Computed values

## (-111) face of monoclinic-phase HfO2 hydroxylated to 2.3 terminal and 2.3 bridging OH nm⁻² with 2.3 coadsorbed H2O nm⁻², surface O atom (bonded to Hf, and to Ta of the adsorbate; accepting an H bond from O; 0.3 Å below the adsorbate-free surface's top heavy atom) beside the adsorbed product of the step O-H* + Ta(NMe2)5 → O-Ta(NMe2)4* + HNMe2, adsorbed at a surface density of 0.76 × 10¹⁴ per cm²
r2SCAN+rVV10 results
remark: the product may have lower forms
bond length O-Hf: 2.11 Å
bond length O-Ta (to the adsorbate): 1.90 Å
hydrogen-bond length from H to its acceptor (accepted from O): 1.56 Å

## H-terminated Si(100)-(2×1) (one H per dimer atom), band of the rock of CH3 bonded to O (mixed with the O-C stretch of CH3 bonded to O; 7 modes per cell) at the reacting site after the step Si-H* + Hf(OMe)4 → Si-Hf(OMe)3* + MeOH, cell area 1.2 nm²
r2SCAN+rVV10 results
remark: the product may have lower forms
harmonic wavenumber of the band's lowest mode: 1172 cm-1
harmonic wavenumber of the band's highest mode: 1181 cm-1

## theta-Al2O3 [C2/m], N on O's site next to interstitial H, charge -1, spin 1/2, on the O site with 3 Al at a mean 1.83 Å, about Cs symmetry, nucleus: O with 3 Al at 1.78 Å, 2.93 Å from the atom with the most spin
HSE06 results
remark: this charge is never the stable one
net p spin on the atom (in its PAW sphere): 0.039 electrons

## amorphous gallium zinc oxide with an atomic Ga:Zn ratio of 5:1, Ga atom (with a share of the trapped electrons; neighbours O at 1.84, 1.86 and 1.89 Å; nearest metal Ga at 2.83 Å; 1.71 Å from the defect) at an O vacancy (charge 0; the missing O was bonded to 2 Ga and 1 Zn; nearest metals Zn at 1.6 Å, Ga at 1.7 Å, Ga at 1.7 Å, Ga at 3.2 Å and Ga at 3.7 Å)
r2SCAN results
remark: such values missed their lab check; a learned potential made the glass
quadrupole coupling C_Q of ⁷¹Ga: 20.4 MHz
field-gradient asymmetry η: 0.57

## fivefold-coordinated site on the α-AlF3 (01-12) surface, ligand transfer F* + AlCl(CH3)2 → Cl* + AlF(CH3)2, which hands Cl to a top Al atom (originally bonded to 5 F; already with 1 Cl in place of as many F), 1.92 nm² surface cell
HSE06-D3(BJ)//r2SCAN+rVV10 results
remark: not checked against measurements; other bonds change too; the ligand ends on another atom
reaction energy (from the separated reactants to the separated products): 0.30 eV

## amorphous Ga-Zn oxide (Ga:Zn = 1:1), O atom (bonded to 3 Ga; 3.29 Å from the defect) at interstitial H (charge -1; as a hydroxyl; nearest metals Zn at 2.4 Å, Ga at 2.4 Å, Zn at 2.4 Å, Zn at 2.6 Å and Ga at 3.2 Å)
r2SCAN results
remark: not checked against measurements; a learned potential made the glass; metals trap two of the electrons; includes a lasting rearrangement of the glass; without the cell's charged background, about 0.2 eV higher per unit of positive charge; with the core hole its sign may differ
initial-state O 1s binding-energy shift (relative to its element's mean in the defect-free film): 0.34 eV
initial-state O 1s binding-energy shift (relative to the same atom without the defect): -0.45 eV

## the gas-phase abstraction RhH(PF3)4 + Cl → Rh(PF3)4 + HCl
ωB97X-D3(BJ) results
activation entropy at 298 K and 1 bar (from separated reactants, doublet path): -108.9 J/(mol K)
zero-point contribution to the activation enthalpy (from separated reactants, doublet path): -4.2 kJ/mol

## alpha-quartz SiO2, (H_i–P_Si) defect complex, total magnetic moment 0 μB for q = 0 and 1 μB for q = -1
DD-r2SCAN results
remark: one charge is never the lowest (negative U); such values missed their lab check
relaxation energy (charge 0, from the geometry of charge -1): 2.51 eV

## Al3Sc [Pm-3m], L1_2 structure, at 8 GPa hydrostatic pressure, shear on (111) along [11-2], other stresses relaxed, stress and strain measured from the pressurized state
r2SCAN results
true shear stress (at 19.5% shear strain): 9.07 GPa
true shear stress (at 21% shear strain): 9.02 GPa
true shear stress (at 21.9% shear strain): 8.83 GPa
true shear stress (at 22.8% shear strain): 8.52 GPa
true shear stress (at 24.5% shear strain): 7.59 GPa

## hexagonal La2O3, Cr_La, charge state +3
r2SCAN results
remark: such values missed their lab check, which had only other elements
initial-state La 3d binding-energy shift from the perfect crystal (mean over 2 atoms 3.5 Å from the defect's centre): 0.41 eV
initial-state La 3d binding-energy shift from the perfect crystal (one atom 3.6 Å from the defect's centre): 0.45 eV
initial-state La 3d binding-energy shift from the perfect crystal (mean over 3 atoms 4.0 Å from the defect's centre): 0.38 eV
initial-state La 3d binding-energy shift from the perfect crystal (one atom 4.1 Å from the defect's centre, the lower in value of 2 sorts there): 0.32 eV
initial-state La 3d binding-energy shift from the perfect crystal (one atom 4.1 Å from the defect's centre, the higher in value of 2 sorts there): 0.38 eV

## GaAs [F-43m], Li_i at the Ga-terminated core of the Lomer dislocation, Burgers vector 1/2⟨110⟩, line along ⟨110⟩, glide plane (001), core structure: 5/7 ring, one defect per 16.0 Å of line
r2SCAN results
remark: this method missed its lab check in Si; the clean dislocation would itself be charged; includes the potential of a charged line, which depends on the cell; the crystal between the cell's cores is strongly sheared
binding energy to the dislocation (positive if they attract, charge +1): 0.68 eV

## dissociation of adsorbed MoBr4 into adsorbed MoBr3 and Br on H-precovered Mo(110) (10.7 H atoms per nm²), surface cell area 1.12 nm²
harmonic transition-state theory on optB88-vdW//rev-vdW-DF2 results
remark: the same calculation in rev-vdW-DF2 missed its lab check on clean surfaces' barriers; any barrier to entering the layer is left out; may be too fast, as any rise to the separated fragments isn't counted
log10 of the reaction probability per collision from the gas (300 °C, if the layer doesn't block it): 0.0

## an O dangling bond (backed by two Hf) with F in place of the O near the interface of amorphous HfO2 on monolayer MoS2, 1.2 Å into the amorphous HfO2 from interface 1
HSE06+D3(BJ) results
remark: one site in one model
net spin moment (charge state 0): 0.00 μB
length of the F atom's shortest bond, to Hf (charge state 0): 2.115 Å
intrinsic atomic orbital (IAO) charge of the F atom (charge state 0): -0.52 e

## bare Al(111) surface, O atom (in CO; bonded to C) of the adsorbed product of the step CoCp(CO)2 → Co(C5H5)(CO)* + CO*, adsorbed at a surface density of 0.91 × 10¹⁴ per cm²
RPBE ΔSCF on r2SCAN+rVV10 geometries results
remark: its lab check passed, but had no case like this; the product may have lower forms
core-level O 1s binding energy (from the Fermi level, calibrated to one measured line): 532.53 eV

## Ir(CH2CHCH2)3* → Ir(CH2CHCH2)2(CH2CHCH)* + H* on Ir(111) precovered with 5.6 CO/nm², surface cell area 1.61 nm²
harmonic transition-state theory on optB88-vdW//rev-vdW-DF2 results
remark: the same calculation in rev-vdW-DF2 missed its lab check on clean surfaces' barriers; the barrier may be too high, as the path starts above the reactants' lowest state; may be too fast, as any rise to the separated fragments isn't counted
log10 of the forward rate constant in s⁻¹ (200 °C): 4.6
log10 of the forward rate constant in s⁻¹ (300 °C): 6.0
log10 of the forward rate constant in s⁻¹ (400 °C): 7.0

## dissociation of adsorbed RuOF4 into adsorbed RuOF3 and F on Zn-precovered Ru(0001) (15.7 Zn atoms per nm²), surface cell area 1.02 nm²
r2SCAN+rVV10//rev-vdW-DF2 results
remark: the same calculation in rev-vdW-DF2 missed its lab check on clean surfaces' barriers; the barrier may be far too high, as the path may not begin at the reactant's lowest pose
energy of the transition state relative to the gas-phase reactant: -3.49 eV

## Rh_Ta in Al3Ta(110) (Al-terminated, site depth 4.0 Å)
r2SCAN+rVV10 on rescaled rev-vdW-DF2 geometries results
remark: the same calculation in rev-vdW-DF2 missed its lab check on pure metals
substitution energy (Rh taken from solid Rh, Ta returned to solid Ta): -0.27 eV

## ZrC [Fm-3m], in tension along [110], other stresses relaxed
r2SCAN results
remark: not checked against measurements; approximate; only a few wavevectors were tested
true stress at the first instability (by a soft phonon): 41.9 GPa
engineering tensile strain at the first instability: 14.6 %

## α-Ga2O3 [R-3c], Se_O
r2SCAN with HSE06 band edges results
remark: a further charge may be stable
highest stable charge: 6 e
lowest stable charge: 0.00 e

## MgZn7Se8 [F-43m], Nb_Zn, ordered-alloy cell, site 4b, Se coordination number 4, mean interatomic distance to these Se atoms 2.47 Å
HSE06 results
distance from the Nb atom to its nearest neighbour, Se (charge +3): 2.41 Å
displacement of the Nb atom from the lattice site (charge +3): 0.04 Å
distance from the Nb atom to its nearest neighbour, Se (charge +2): 2.49 Å
displacement of the Nb atom from the lattice site (charge +2): 0.04 Å
distance from the Nb atom to its nearest neighbour, Se (charge +1): 2.55 Å
displacement of the Nb atom from the lattice site (charge +1): 0.03 Å

## V_O carrying 2 extra H atoms near the Al2O3/GaN(0001) heterointerface, a-Al2O3/GaN(0001) Ga-face, interface 1, 2.7 Å into the a-Al2O3
TASK results
remark: one site in one model; a metastable level in HSE06; the passivant doesn't stay bonded at the defect; includes a wider rearrangement of the stack; the defect moves or rebonds away from this site; the same calculation in HSE06 missed its lab check
transition level above valence band of GaN (+4/+3): 2.15 eV

## HfZrO4 [Pc], Mg on Hf's site next to W on Hf's site, polar orthorhombic phase, Hf and Zr in alternate (001) planes, charge +1, spin 1/2, about C1 symmetry, nucleus: Mg with 6 O at 2.03 to 2.38 Å, part of the defect, 2.1 Å from the atom with the most spin
r2SCAN on HSE06 geometries results
quadrupole coupling eQVzz/h of ²⁵Mg: 4.62 MHz
net spin on the atom (in its Voronoi cell): -0.005 electrons

## the reaction Cu(CH3CH(CH3)NC(CH3)NC(CH3)CH3)* → Cu* + CH3CH(CH3)NC(CH3)NC(CH3)CH3* on Al/Cu-terminated θ-CuAl2(101)
harmonic transition-state theory on r2SCAN+rVV10//rev-vdW-DF2 results
remark: the same calculation in rev-vdW-DF2 missed its lab check on barriers
log10 of the forward rate constant in s⁻¹ (200 °C): 13.0
log10 of the forward rate constant in s⁻¹ (300 °C): 13.0
log10 of the forward rate constant in s⁻¹ (400 °C): 13.0
log10 of the backward rate constant in s⁻¹ (300 °C, per site at unit coverages): 9.4

## rutile SnO2(110) hydroxylated to 4.7 terminal OH and 4.7 bridging OH per nm², surface O atom (bonded to H and Sn, and to Zn of the adsorbate; donating an H bond to O; 0.1 Å above the adsorbate-free surface's top heavy atom) beside the adsorbed product of the step O-ZnEt* + H2O → O-Zn(OH)* + C2H6 (earlier: ZnEt2 binds at O-H and loses Et as C2H6), adsorbed at a surface density of 0.78 × 10¹⁴ per cm²
r2SCAN on r2SCAN+rVV10 geometries results
remark: the product may have lower forms
Bader charge of O (ground state): -1.27 e
Bader charge of O (with the core hole, counting its charge): -0.80 e